Computed values

PBE0-D3(BJ)/SMD//B3LYP-D4 gives the aqueous cleavage of the Ga-Sb bond of GaCl2(H2O)-SbH2 (a cluster model of GaSb) by HCl (3 further explicit waters, etchant at 1 mol/L, its parts already together, a path on which the metal first binds the new group) (remark: this method missed its lab check; the change with temperature is unreliable; the metal has fewer neighbors than in many solids, so may react far more easily than its film; the metal may hold too few waters; ωB97M-V's barriers on metals are below measured ones) a common logarithm of the transition-state theory (TST) rate per bond per second with 1 molar pre-associated etchant at 80 °C of 2.6.
LDA predicts that wurtzite AlN with B on 4.17% of the cation sites ((0001) film at -1% biaxial strain, one quasi-random Al46B2N48 cell) (remark: not checked against measurements) has a lattice parameter a of 3.036 Å and a c-axis lattice parameter of 4.940 Å.
LDA predicts that AlN (wurtzite), Lu content 33.3% of cation sites (cell relaxed to zero stress, single Al32Lu16N48 SQS, all units switched together via the layered hexagonal phase) (remark: the same calculation in r2SCAN+rVV10 missed its lab check; real films switch at far lower fields) has a forward intrinsic coercive field (maximum-slope estimate from the switching path) of 15.7 MV/cm and an intrinsic coercive field for backward switching, from the steepest slope of the energy path of 15.7 MV/cm.
rev-vdW-DF2//r2SCAN+rVV10 predicts that MoO2Cl2 adsorbed on a full inhibitor layer of hexanethiol (bound by HexSH → C6H13* + S* + ½ H2; 2.6 per nm²) on Mo (110), bare (1.54 nm² surface unit cell) (remark: not checked against measurements; the inhibitors move aside, over an unknown barrier) has a ΔE_ads for the molecularly adsorbed state (negative = stable) of -2.13 eV.